Calculated properties

r2SCAN meta-GGA run on Zn₅AgCo₂Sc₂ (P4/mbm) finished: DOS at EF = 0.49 per eV per atom
r²SCAN+rVV10 run on PtC10N2H8Br2Cl2 (P-1) finished: nearest-neighbour bond length d(H–C) = 1.08 Å, nearest-neighbour bond length d(N–C) = 1.35 Å, NN C–C separation = 1.38 Å, nearest-neighbour bond length d(C–Br) = 1.89 Å, nearest-neighbour bond length d(N–Pt) = 2.01 Å, nearest-neighbour bond length d(Pt–Cl) = 2.31 Å
r2SCAN meta-GGA run on AgPd₄La₂Sb₃ (P-4m2) finished: DOS at EF = 0.33 per eV per atom
r²SCAN+U run on Ti₇Cr₂O₁₇ (P-1) finished: G-modulus = 113 GPa, modulus of elasticity = 289 GPa, transverse contraction ratio = 0.27, crystallographic density Dx = 4.38 g/cc, bulk modulus under hydrostatic loading = 208 GPa, elastic anisotropy (universal index) = 0.77
r2SCAN meta-GGA run on V2Ir5Pd (Amm2), 193Ir Mössbauer spectrum finished: average isomer shift relative to Ir metal = 0.69 mm/s
r2SCAN meta-GGA run on Ir₂Mg₂Ge (P4/mbm) finished: ρλ along the worst axis = 23.1 ×10⁻¹⁶ Ω m²
r2SCAN meta-GGA run on AlMgLa₂ (Imm2) finished: Js = 0.023 T, spin polarisation at the Fermi level = -19 %
r2SCAN meta-GGA run on beta-molybdenum digermanide (I4/mmm) finished: abs(CQ) for Ge = 3.24 MHz, highest ν_NQR(Ge) = 0.540 MHz
r2SCAN meta-GGA run on Mo₅W₂ (C2/m) finished: G-modulus = 137 GPa, modulus of elasticity = 354 GPa, transverse contraction ratio = 0.29, crystallographic density Dx = 12.8 g/cc, bulk modulus under hydrostatic loading = 286 GPa, elastic anisotropy (universal index) = 0.16
r²SCAN+rVV10 run on C₃H₇BaN₃O₃S₃ (P2₁/c) finished: E_hull = 86 meV/atom, atomisation energy per atom = 4.43 eV/atom, crystallographic density Dx = 2.49 g/cc
r2SCAN meta-GGA run on Ir₉YLa₂ (R-3m) finished: DOS at the Fermi level (SOC included) = 0.79 per eV per atom, binding energy per atom relative to free atoms (SOC included) = 6.35 eV/atom
r²SCAN+rVV10 run on InKSb (C2/m) finished: average electron effective mass = 0.17 m₀
r²SCAN+rVV10 run on C₁₂H₁₆Cl₂CuN₄O₂ (P-1) finished: nearest-neighbour bond length d(H–C) = 1.08 Å, nearest-neighbour bond length d(N–C) = 1.32 Å, nearest-neighbour bond length d(C–O) = 1.33 Å, nearest-neighbour bond length d(N–Cu) = 2.01 Å, nearest-neighbour bond length d(Cu–Cl) = 2.29 Å
r²SCAN+U run on CuAg₂F₄ (Cmmm) finished: nearest-neighbour bond length d(Cu–F) = 1.89 Å, nearest-neighbour bond length d(Ag–F) = 2.37 Å
r2SCAN meta-GGA run on AuCuTaTi (P4mm) finished: ΔHf = -0.19 eV/atom
r2SCAN meta-GGA run on Sc6Ga2Al (Immm) finished: ΔHf = -0.47 eV/atom
r2SCAN meta-GGA run on Y5ZrP6 (C2/m) finished: ρλ along the worst axis = 35.6 ×10⁻¹⁶ Ω m²
r2SCAN meta-GGA run on Ag2Au9Sn (P4/mmm) finished: real part ε1 of the complex permittivity for 633 nm light = -12, dielectric loss factor ε″ at 633 nm wavelength = 8.4
r²SCAN+U+rVV10 run on CrSbO2F6 (P-1) finished: mean Cr spin magnetic moment including the spin polarization it induces = 1 μ_B
r2SCAN meta-GGA run on Pd₇MnAs₂ (I4/mmm) finished: Js = 0.34 T, spin polarisation at the Fermi level = 18 %
HSE06 hybrid DFT run on CuRbCsF₄ (Cmcm) finished: calculated direct gap Eg^dir = 3.72 eV
r2SCAN meta-GGA run on Ca4ZrTa3N8 (R-3m) finished: calcium 3d density of states at the Fermi energy per eV per calcium atom = 0.17, zirconium 4d density of states at the Fermi energy per eV per zirconium atom = 0.41, tantalum 5d density of states at the Fermi energy per eV per tantalum atom = 0.70, nitrogen 2p density of states at the Fermi energy per eV per nitrogen atom = 0.11
r2SCAN meta-GGA run on ordered Hf₀.₅Zr₀.₅Ir₃ (P4/mmm) finished: volume-normalised absorption cross-section of a small spherical particle in water over 400–700 nm = 10 μm²/μm³, volume-normalised absorption cross-section of a small spherical particle in water over 700–1350 nm = 5.0 μm²/μm³
r2SCAN meta-GGA run on Al₁₂Y₁₇ (I-43m) finished: Y 4d orbital occupancy per atom = 2.2, mean energy of the filled yttrium 4d states measured from the Fermi level = -1.27 eV, Al 3p orbital occupancy per atom = 2.3, mean energy of the filled aluminum 3p states measured from the Fermi level = -2.22 eV